ThAlCN [P4/nmm] / r2SCAN+rVV10 / net spin moment: 0.00 μB/atom
Sr2ScIrSb2 [P-4m2] / r2SCAN+rVV10 / net spin moment: 0.00 μB/atom
HfO(TeO₃) [P2₁/c] / r2SCAN+rVV10 / net spin moment: 0.00 μB/atom
PtTl₂ [Fm-3m] / r2SCAN+rVV10 / net spin moment: 0.00 μB/atom
HfZr₂Ir₃Sb₃ [Imm2] / r2SCAN+D4 / net spin moment: 0.00 μB/atom
InBr₂F [C2/m] / r2SCAN+rVV10 / net spin moment: 0.00 μB/atom
NiIn₂ [I4/mmm] / r2SCAN / net spin moment: 0.00 μB/atom
YTi6Rh3 [Pmma] / r2SCAN / net spin moment: 0.00 μB/atom
Rh₄As₃Te₂ [R3m] / r2SCAN / net spin moment: 0.00 μB/atom
ThRuSi₃ [I4mm] / r2SCAN+rVV10 / net spin moment: 0.00 μB/atom
Ga2SnO4Cl2 [C2/m] / r2SCAN+rVV10 / net spin moment: 0.00 μB/atom
Pr₂Pt [Pnma] / r2SCAN (remark: 4f moments left out) / net spin moment: 0.00 μB/atom
cadmium thiogallate (CdGa₂S₄) / r2SCAN / net spin moment: 0.00 μB/atom
thorium monochloride (ThCl) [R-3m] / optB86b-vdW / net spin moment: 0.00 μB/atom
YNiAl [P-62m] / r2SCAN / net spin moment: 0.00 μB/atom
PrHoAl₄ [P6/mmm] / r2SCAN (remark: 4f moments left out) / net spin moment: 0.00 μB/atom [lab value: Ho0.5Pr0.5Al2 (alloy): saturation moment per atom 1.13 μB (4.2 K)]
CsLaSeS [P3m1] / r2SCAN+rVV10 / net spin moment: 0.00 μB/atom
Li₂OsO₅ [R32] / r2SCAN+rVV10 / net spin moment: 0.00 μB/atom
InOCl [P4/nmm] / HSE06+D3 / net spin moment: 0.00 μB/atom
Rb₃MoHO₄ [I4/mcm] / r2SCAN / net spin moment: 0.00 μB/atom
TlAsSe2 [P1] / r2SCAN / net spin moment: 0.00 μB/atom
Fe₂Al [P-3m1] / r2SCAN / net spin moment: 1.59 μB/atom
Nd₂Ru₂SnC [Immm] / r2SCAN (remark: 4f moments left out) / net spin moment: 0.00 μB/atom
antiperovskite Sc₃InB [Pm-3m] / r2SCAN+rVV10 / net spin moment: 0.00 μB/atom